Simulation summary

bare Ta(110) slab, surface Ta atom (bonded to 10 Ta, and to Ga of the adsorbate; level with the adsorbate-free surface's top heavy atom; one of 3 alike) beside the adsorbed product of the step GaMe3 → GaMe2* + Me*, adsorbed at a surface density of 0.81 × 10¹⁴ per cm²
functional: r²SCAN on r²SCAN+rVV10 geometries
remark: the product may have lower forms
Ta Bader charge (ground state): -0.05 e
final-state Bader charge of Ta, including the core-hole charge: -0.76 e
full span of initial-state Ta 4f7/2 XPS shifts within the set of like atoms (highest − lowest): 0.17 eV

aminated (001) surface of monoclinic HfO2 with 3.8 bridging NH2 and 3.8 bridging OH groups per nm², surface N atom (bonded to H and 2 Hf, and to Cl of the adsorbate; level with the adsorbate-free surface's top heavy atom) beside reacted Cl2 (split into Cl (on Hf) and Cl (on N)), adsorbed at a surface density of 0.95 × 10¹⁴ per cm²
functional: r²SCAN on r²SCAN+rVV10 geometries
remark: the surface is metastable, as it has a lower form; other products may be lower
N Bader charge (ground state): -1.04 e
final-state Bader charge of N, including the core-hole charge: -1.00 e

amorphous indium gallium zinc oxide with an atomic ratio of In:Ga:Zn = 3:1:1, O atom (bonded to 1 In, 1 Ga and 1 Zn at 1.82 to 2.11 Å), pristine, quenched model 7
functional: LAK on r²SCAN geometries
remark: such values missed their lab check; a learned potential made the glass
¹⁷O quadrupolar coupling constant C_Q: 4.80 MHz

polar orthorhombic (Pca21) HfO2 with Sr on 3.12% of the cation sites and compensating vacancies on 1.56% of the O sites, (001) film at +2% biaxial strain, one quasi-random Hf31SrO63 cell, lowest unconstrained path found for polarization reversal in 32 formula units
functional: r²SCAN+rVV10
cell volume per cation at the saddle point: 34.52 Å3
calculated band gap E_g (at the transition state): 4.2 eV

Sb ad-cluster of 4 atoms on Al(111), adsorption only, no surface reaction
functional: DFT-PBEsol
remark: the same calculation in r2SCAN+rVV10 missed its lab check
energy of the non-flat (heaped or upright) geometry referenced to the flat-lying geometry: 0.63 eV

beta-Ga2O3 (space group C2/m), Hf on Ga's site next to interstitial O, in its lowest form at each charge
functional: DFT-HSE06
remark: it may have changed its form; not checked against measurements
change in defect formation energy at -2% biaxial strain in the (001) plane for charge state -1, with the Fermi level at the VBM: 556 meV

single In atom on a free-standing 1H-MoS2 sheet one layer thick, with one S vacancy on its upper face, stretched 2% biaxially
functional: r²SCAN+rVV10
remark: not checked against measurements; the top is a crossing of two electronic states
through-layer migration barrier for an atom landing on the upper face, relative to its landing site: 5.62 eV
through-sheet diffusion barrier from below, starting at the landing site: 5.24 eV

gaseous Cu(nacnac)(SMe2), name: (dimethyl sulfide)(N,N'-dimethyl-2,4-pentanediiminato)copper
functional: r²SCAN-D4//ωB97X-D3(BJ)
remark: not checked against measurements; the ion is at best metastable; a dipole-bound anion wouldn't show in this basis
EA_ad (anion is a loosely bound fragment complex): -0.77 eV

4H-SiC, V(C)–Al(Si) complex, 4H polytype, charge -1, on the C site with 4 Si at 1.88 to 1.90 Å and the Si site with 4 C at 1.88 to 1.89 Å, atom: Al with 3 C at 1.97 to 2.04 Å, part of the defect
functional: r²SCAN ΔSCF
remark: such values missed their lab check, which had only other elements; the ground state's spin is unsure
ΔE_B(Al 2p) relative to Al_Si (q = -1): 0.64 eV
initial-state component of the Al 2p XPS chemical shift, referenced to aluminum substituting for silicon in the -1 charge state: 0.96 eV
final-state component of the Al 2p CLS (vs. Al_Si with q = -1): -0.32 eV

InAl3P4 (space group No. 215), Ag(i) center, ordered alloy, chemical potentials referenced to the elemental phases
functional: rev-vdW-DF2 with HSE06 band edges
remark: a lower state may be missing; not checked against measurements
defect formation energy E^f for a mid-gap Fermi level: 1.82 eV
stable charge state q at midgap E_F: 1 e

amorphous indium gallium zinc oxide with an atomic ratio of In:Ga:Zn = 1:3:2, O atom (bonded to 1 In, 1 Ga and 2 Zn; 2.78 Å from the defect) at interstitial H (charge -1; as H on metal; nearest metals Ga at 1.6 Å, Zn at 2.3 Å, Zn at 2.4 Å, Ga at 2.7 Å and Zn at 3.1 Å)
functional: DFT-r2SCAN
remark: such values missed their lab check; a learned potential made the glass; usually not the lowest form at this charge
¹⁷O quadrupolar coupling constant C_Q: -1.75 MHz
electric-field-gradient (EFG) asymmetry η: 0.85

sapphire (Al2O3), H(i)–Zn(Al) complex, spin magnetic moments of 1 and 0 μB in charge states -1 and -2, respectively
functional: HISS
remark: one charge is never the lowest (negative U); the pair isn't bound at some charges
mass-weighted displacement ΔQ between charge states -1 and -2: 2.74 amu^½ Å
ΔR_max between charge states -1 and -2: 0.29 Å

bare Rh(111), ordered monolayer of the thiol C7H8S (R-SH → RS* + ½ H2, R = benzyl), 4.6 molecules per nm², 2 per cell
functional: r²SCAN+rVV10 on rev-vdW-DF2 geometries
remark: not checked against measurements
ΔE_rxn per molecule (vs uncoated surface + gas, negative if favourable): -2.41 eV
work function of the surface without the monolayer: 5.25 eV

the reaction HfHF* → HfF* + H* on Hf/N-terminated HfN(100)
functional: harmonic transition-state theory on r²SCAN+rVV10//rev-vdW-DF2
remark: the same calculation in rev-vdW-DF2 missed its lab check on barriers
log₁₀ of the forward rate constant k_f (s⁻¹) at 200 °C: -0.2
log₁₀ of the forward rate constant k_f (s⁻¹) at 300 °C: 2.1
log₁₀ of the forward rate constant k_f (s⁻¹) at 400 °C: 3.8
base-10 logarithm of the per-site reverse rate constant in s⁻¹ at 300 °C and unit coverages: 8.0

InAlP2 (space group No. 115), Li(Al) center
functional: DD-RSH-CAM
remark: this charge state isn't settled
nearest-neighbor Li-P distance (charge state +2): 2.59 Å
off-centre displacement of the Li atom at charge +2: 2.65 Å
nearest-neighbor Li-P distance (charge state -1): 2.39 Å
off-centre displacement of the Li atom at charge -1: 0.03 Å
nearest-neighbor Li-P distance (charge state -2): 2.41 Å
off-centre displacement of the Li atom at charge -2: 0.01 Å

bare Mo(110) slab, surface Mo atom (bonded to 10 Mo, and to N of the adsorbate; 0.1 Å above the adsorbate-free surface's top heavy atom) beside intact adsorbed SiH3(NMe2), adsorbed at a surface density of 0.89 × 10¹⁴ per cm²
functional: r²SCAN on r²SCAN+rVV10 geometries
remark: at best metastable, as a reacted form is lower
Mo Bader charge (ground state): 0.28 e
final-state Bader charge of Mo, including the core-hole charge: -0.19 e

(2×1)-reconstructed Si(100) surface with each dimer atom capped by one Cl, Ti atom (in C4H12O4Ti; bonded to 4 O, and to Cl of the surface) of reacted Ti(OMe)4 (turned into C4H12ClO4Ti (with Cl from the slab, on Si)), adsorbed at a surface density of 0.85 × 10¹⁴ per cm²
functional: r²SCAN ΔSCF on r²SCAN+rVV10 geometries
remark: not checked against measurements; other products may be lower; less sure, as electrons probably drifted into a level that the hole pulls down; less sure for a transition metal in a compound
core-level Ti 2p3/2 binding-energy shift (relative to Ti bonded to 4 O in gaseous Ti(OMe)4): 0.10 eV
final-state (screening) part of the Ti 2p3/2 shift (relative to Ti bonded to 4 O in gaseous Ti(OMe)4): -1.62 eV

Pca2₁ HfO2 with Sr on 6.25% and Mo on 6.25% of the cation sites, cell and ions relaxed to zero stress, single Hf28Sr2Mo2O64 SQS cell, single-domain state, 1 along the long axis, 3 along P measured from the fluorite phase
functional: r²SCAN+rVV10
remark: not checked against measurements
effective d33,f of a film clamped by its substrate, along c: -5.11 pm/V

AlN (space group P63mc), cleavage through a sheet of Si on Al sites in the (10-10) plane, wurtzite structure, 1.62 Si per nm² or 1 per 4 primitive cells of the plane, neutral cell, cut between atomic planes 1.79 Å apart, with Al and N outermost on both sides
functional: DFT-r2SCAN
maximum local magnetic moment at a rigid opening of 0.45 Å: 0.11 μB
maximum local magnetic moment at a rigid opening of 0.65 Å: 0.21 μB
maximum local magnetic moment at a rigid opening of 0.9 Å: 0.26 μB
maximum local magnetic moment at a rigid opening of 1.4 Å: 0.28 μB
maximum local magnetic moment at a rigid opening of 2.2 Å: 0.25 μB
largest magnetic moment on any atom after complete rigid separation: 0.24 μB

IrF6 adsorbed on Ir(211) precovered with 5.5 H per nm², 1.09 nm² cell
functional: rev-vdW-DF2
remark: this method missed its lab check on clean surfaces
adsorption energy E_ads (negative = bound): -2.06 eV

Langmuir–Hinshelwood step NbBr5* + H* → NbBr4* + HBr* on H-precovered (9.8 H per nm²), Si-terminated NbSi2(10-12), lateral cell area: 1.53 nm²
functional: harmonic transition-state theory on r²SCAN+rVV10//rev-vdW-DF2
remark: the same calculation in rev-vdW-DF2 missed its lab check on clean surfaces' barriers; the surface itself rearranges; the layer rearranges into a higher form than its reference, and a lower one may exist; it may split as it lands; the barrier may be too high, as the path starts above the reactants' lowest state; the saddle has no imaginary mode on a rigid slab; may be too fast, as any rise to the separated fragments isn't counted
log10 of the forward rate constant in s⁻¹ at 200 °C, per site at unit coverages: -5.2
log10 of the forward rate constant in s⁻¹ at 300 °C, per site at unit coverages: -1.8
log10 of the forward rate constant in s⁻¹ at 400 °C, per site at unit coverages: 0.6

bare (110) face of RuAl, C atom (in C8H12Pt; bonded to H and 2 C, and to Ru of the surface; C-C 1.46 to 1.47 Å, C-surface Ru 2.33 Å) of reacted Pt(MeCp)Me3 (split into C8H12Pt (on Al and Ru), CH3 (on Al and Ru) and H (on Ru)), adsorbed at a surface density of 1.00 × 10¹⁴ per cm²
functional: RPBE ΔSCF on r²SCAN+rVV10 geometries
remark: not checked against measurements; other products may be lower
core-level C 1s binding-energy shift (relative to C bonded to H, 2 C and Pt in gaseous Pt(MeCp)Me3, a mean over 2 such atoms, after adding the adsorbate-free surface's work function): -1.86 eV

amorphous InZnO_x (In/Zn = 5/1), hydroxyl's O at interstitial H (charge +1)
functional: r²SCAN with a full core hole
remark: such values missed their lab check; a learned potential made the glass; some sites include a lasting rearrangement of the glass
site-averaged O K-edge onset shift ΔE_onset (28 sites, relative to the same atom in the defect-free cell): 1.97 eV
minimum signed shift among 28 sites of the O K-edge NEXAFS onset from that of the same atom in the defect-free cell: 1.34 eV
maximum signed shift among 28 sites of the O K-edge NEXAFS onset from that of the same atom in the defect-free cell: 2.37 eV
1σ scatter of the energy shift of the O K-edge XAS onset over 28 sites: 0.25 eV
O K-edge XANES onset energy shift with respect to the same atom in the defect-free host, averaged over the 6 sites where the absorber is bonded to 2 In and 1 Zn: 1.90 eV
mean O K-edge threshold shift with respect to the defect-free structure at the same site, 17 sites bonded to 3 In: 1.96 eV

(2×1)-reconstructed Si0.5Ge0.5(100) surface with each dimer atom terminated by one hydrogen atom, etch step (*Ge)(*Si)(*SiH)GeH + Cl2(g) → (*Ge)(*SiH)GeHCl + *SiCl (Cl2 breaking the Ge-Si back bond), Ge centre, starting bond lengths Ge–H 1.54 Å, Ge–Si 2.40 Å, Ge–Si 2.46 Å, Ge–Ge 2.44 Å, 2.40 Å bond cleaved, surface area per cell 1.22 nm²
functional: r²SCAN+rVV10
remark: one random arrangement of the alloy
d(Ge–Cl) of the new bond in the product: 2.20 Å
d(Si–Cl) of the new bond in the product: 2.13 Å